Simulation summary

According to evGW0 from r²SCAN, elpasolite InKCs2F6 has a least direct gap by evGW0 of 10.66 eV.
At the r²SCAN with the coupling to phonons level, Nb2N (niobium subnitride) (P-3m1) shows a Sommerfeld coefficient γ in r2SCAN of 4.35 mJ/(mol K²).
At the r²SCAN, with independent particles level, Sr2IrZnGe6 (strontium iridium zinc germanide) (P4mm) shows a film's extinction coefficient k at 193 nm of 2.25, a film's refractive index n at 193 nm of 1.11 and a thickness for an optical density of 3 at 193 nm of 50 nm.
According to DFT-r2SCAN, the (1-22) face of Mn-Fe-Ga compound MnFe4Ga (P-1) has a work function of 4.62 eV.
At the the bands' velocities (r²SCAN, with PBEsol's spin-orbit correction) level, TaNiGe (tantalum nickel germanide) (Pnma) shows a plasma energy in r2SCAN, with any correction for spin-orbit coupling of 2.80 eV.
According to r²SCAN's bands fitted to HSE06's (with spin-orbit coupling), ilmenite-type sodium metabismuthate has a band gap of the bands used, in HSE06 with spin-orbit coupling of 2.66 eV.
At the r²SCAN+rVV10 level, orthorhombic TiY2O5 shows a density of 4.78 g/cm³, an energy above competing phases of -12 meV/atom and a cohesive energy of 7.27 eV/atom.
According to DFT-r2SCAN, SrTi4O9 (Pmmn) has a computed band gap of 3.39 eV.
According to DFT-r2SCAN, Fe13Ge2 (iron germanide) (P-1) has a computed band gap of 0.00 eV.
According to DFT-r2SCAN, MgCu2SiSeS3 (Cm) has a lattice thermal conductivity along a at 300 K by the Boltzmann equation in r2SCAN of 5.54 W/(m K), a lattice thermal conductivity along b at 300 K by the Boltzmann equation in r2SCAN of 5.65 W/(m K), a lattice thermal conductivity along c at 300 K by the Boltzmann equation in r2SCAN of 5.26 W/(m K), a free path beyond which half of the heat is carried at 300 K by the Boltzmann equation in r2SCAN of 140.2 nm, a mean lattice thermal conductivity with one isotope of each element at 300 K by the Boltzmann equation in r2SCAN of 5.39 W/(m K) and a share of the heat-carrying phonons' scattering that is by four-phonon collisions at 300 K by the Boltzmann equation in r2SCAN of 12.2 %.
At the DFT-r2SCAN level, the In-Sn compound In8Sn (I4/mmm) shows a net magnetic moment of 0.00 μB per atom.
According to DFT-r2SCAN, Sr4CaGe3 (strontium calcium germanide) (I4/mcm) has a formation energy of -0.69 eV per atom.